With DFT-LDA, we obtain for Pd substituting for Bi (site 2 of 2) in SrBi2O4 (C2/m) (25% Pd) (remark: doubtful: the moment doesn't fit the electron count, so bands are partly filled on this k-mesh) a M_tot per cell of 0.800 Bohr magnetons and a maximum atom-resolved spin moment of 0.300 Bohr magnetons.
Calculations on a lead substitutional on tin (Pb_Sn) in sodium cobalt tin oxide Na2CoSnO4 (P2/m, #10) (substituted fraction x = 1/4) with r2SCAN+rVV10 yield a M_tot per cell of 12 Bohr magnetons and a maximum atom-resolved spin moment of 2.637 Bohr magnetons.
Calculations on Ir substituting for Ga in L12 Fe3Ga (Pm-3m) (1 in 8) with r²SCAN (remark: doubtful: two programs disagree under PBEsol) yield a M_tot per cell of 60.73 Bohr magnetons.
Calculations on a neutral missing nickel atom (V_Ni) (site 4 of 4) in nickel indium antimonide Ni9In2Sb (P4/mmm, #123) (calculated in a cell of 48 atoms) with SOGGA (remark: doubtful: the run may have ended in a false, metastable or unconverged electronic or spin state) yield a M_tot per cell of 0.013 Bohr magnetons and a maximum atom-resolved spin moment of 0.001 Bohr magnetons.
Calculations on a bismuth substitutional on cadmium (Bi_Cd) in lithium cadmium gallium sulfide LiCd2GaS4 (I-42m, #121) (substituted fraction x = 1/8) with DFT-LDA (remark: doubtful: the moment doesn't fit the electron count, so bands are partly filled on this k-mesh) yield a M_tot per cell of 0.765 Bohr magnetons and a maximum atom-resolved spin moment of 0.136 Bohr magnetons.
Calculations on a neutral missing copper atom (V_Cu) in thallium copper manganese selenide TlCuMnSe2 (I-4m2, #119) (calculated in a cell of 25 atoms) with r2SCAN+rVV10 (remark: not the ground state) yield a M_tot per cell of 24 Bohr magnetons and a maximum atom-resolved spin moment of 4.316 Bohr magnetons.
Calculations on a vanadium substitutional on molybdenum in beta-Mo2ZrO8 (substituted fraction x = 1/8) with r2SCAN+rVV10 (remark: doubtful: the cell isn't fully relaxed) yield a M_tot per cell of 1 Bohr magnetons and a maximum atom-resolved spin moment of 0.695 Bohr magnetons.
With PBEsol+SOC, we obtain for a neutral missing gallium atom (V_Ga) in TaGa2SbO8 (Cmmm, #65) (calculated in a cell of 24 atoms) a M_tot per cell of 2.999 Bohr magnetons, a maximum atom-resolved spin moment of 0.606 Bohr magnetons and a max. abs. orbital moment on a single atom of 0.009 Bohr magnetons.
With DFT-LDA, we obtain for a neutral monovacancy (V_P) (site 3 of 4) in P (Amm2, #38) (calculated in a cell of 24 atoms) (remark: doubtful: the moment doesn't fit the electron count, so bands are partly filled on this k-mesh) a M_tot per cell of 0.711 Bohr magnetons and a maximum atom-resolved spin moment of 0.319 Bohr magnetons.
Calculations on Ta substituting for Ti in β-Al2TiO5 (Cmcm) (1 in 6) with MS-B86bl (remark: doubtful) yield a M_tot per cell of 0.082 Bohr magnetons and a maximum atom-resolved spin moment of 0.202 Bohr magnetons.
Calculations on a tantalum substitutional on scandium (Ta_Sc) in thortveitite-type Sc2Si2O7 (substituted fraction x = 1/6) with MS0 yield a M_tot per cell of 1.999 Bohr magnetons and a maximum atom-resolved spin moment of 1.345 Bohr magnetons.
With MVS, we obtain for Al substituting for Sn in tetragonal perovskite SnTiO3 (P4mm) (25% Al) a M_tot per cell of 1.001 Bohr magnetons and a maximum atom-resolved spin moment of 0.277 Bohr magnetons.
Calculations on a calcium substitutional on scandium (Ca_Sc) (site 2 of 4) in strontium scandium oxide Sr3Sc4O9 (R3, #146) (substituted fraction x = 1/8) with GGA-PBEsol yield a M_tot per cell of 1 Bohr magnetons and a maximum atom-resolved spin moment of 0.154 Bohr magnetons.
With DFT-LDA, we obtain for a neutral missing oxygen atom (V_O) (site 1 of 8) in ordered Mg0.25Zn0.75WO4 (P2, #3) (calculated in a cell of 24 atoms) (remark: doubtful: the moment doesn't fit the electron count, so bands are partly filled on this k-mesh) a M_tot per cell of 1.795 Bohr magnetons and a maximum atom-resolved spin moment of 1.021 Bohr magnetons.
Calculations on a neutral missing strontium atom (V_Sr) (8-fold site) in strontium hafnium oxide Sr4HfO6 (R-3c, #167) (calculated in a cell of 44 atoms) with AM05 yield a M_tot per cell of 2 Bohr magnetons and a maximum atom-resolved spin moment of 0.313 Bohr magnetons.
Calculations on a neutral missing molybdenum atom (V_Mo) in Mo-Cu-Al compound MoCuAl2 (P4/mmm, #123) (calculated in a cell of 32 atoms) with HSE (remark: doubtful) yield a M_tot per cell of 3.808 Bohr magnetons.